DFT results

[r2SCAN+rVV10, against HSE06's band edges] RbCaAs (space group #129), Ge substitutional on As: donor ionization energy ΔED from the conduction band edge = 1.51 eV, acceptor level position above Ev = 1.32 eV, deepest defect level measured from the nearest band edge = 0.79 eV
[r2SCAN, against HSE06's band edges] Na2MgSbBr (space group #164), H at an interstitial site: donor ionization energy ΔED from the conduction band edge = 1.20 eV, deepest defect level measured from the nearest band edge = 0.36 eV, acceptor level position above Ev = 0.36 eV, H⁺ interstitial formation energy at the valence band edge = 0.86 eV
[a hydrogen-like model (on r2SCAN's band mass)] ZnIr2S4 (space group C2/m), interstitial H (remark: a hydrogen-like estimate): donor ionization energy ΔED from the conduction band edge = 0.01 eV, deepest defect level measured from the nearest band edge = 0.01 eV
[r2SCAN, against HSE06's band edges] CuBe2GaTe4 (space group #82), H at an interstitial site: donor ionization energy ΔED from the conduction band edge = 0.88 eV, acceptor level position above Ev = 0.74 eV, deepest defect level measured from the nearest band edge = 0.74 eV, H⁺ interstitial formation energy at the valence band edge = 1.41 eV
[r2SCAN, against HSE06's band edges] GaAlO3 (space group #33), Ne at an interstitial site: donor ionization energy ΔED from the conduction band edge = 3.53 eV, deepest defect level measured from the nearest band edge = 1.94 eV
[r2SCAN, against HSE06's band edges] Ca5SnTe6 (space group #164), H at an interstitial site: donor ionization energy ΔED from the conduction band edge = 1.21 eV, acceptor level position above Ev = 0.72 eV, deepest defect level measured from the nearest band edge = 0.72 eV, H⁺ interstitial formation energy at the valence band edge = 1.28 eV
[r2SCAN+rVV10, against HSE06's band edges] Zn6As3Br2Cl (space group #24), Li substitutional on Zn: donor ionization energy ΔED from the conduction band edge = 1.34 eV, acceptor level position above Ev = 0.99 eV, deepest defect level measured from the nearest band edge = 0.99 eV
[r2SCAN, against HSE06's band edges] BeSi2CN2 (space group I-4m2), V on Be's site: donor ionization energy ΔED from the conduction band edge = 0.09 eV, depth of the deepest energy level introduced by vanadium = 1.29 eV
[r2SCAN+rVV10, against HSE06's band edges] MoPoO5 (space group #14), K at an interstitial site: donor ionization energy ΔED from the conduction band edge = 0.55 eV, deepest defect level measured from the nearest band edge = 0.55 eV
[r2SCAN, against HSE06's band edges] InBr (space group Cmcm), interstitial H: donor ionization energy ΔED from the conduction band edge = 0.68 eV, acceptor level position above Ev = 0.81 eV, deepest defect level measured from the nearest band edge = 0.68 eV, H⁺ interstitial formation energy at the valence band edge = 0.94 eV
[r2SCAN+rVV10, against HSE06's band edges] As2TeS2 (space group #14), H at an interstitial site: donor ionization energy ΔED from the conduction band edge = 0.84 eV, acceptor level position above Ev = 1.17 eV, deepest defect level measured from the nearest band edge = 0.84 eV, H⁺ interstitial formation energy at the valence band edge = 0.36 eV
[r2SCAN, against HSE06's band edges] Ga3AlN4 (space group Pm), interstitial H: donor ionization energy ΔED from the conduction band edge = 0.97 eV, deepest defect level measured from the nearest band edge = 0.97 eV, acceptor level position above Ev = 2.75 eV, H⁺ interstitial formation energy at the valence band edge = 0.15 eV